[DFT (PBEsol)] KAg₃Cl₄ (Pm3̄m, no. 221): polycrystalline shear wave velocity = 1.499 km/s, ΘD (elastic) = 179.6 K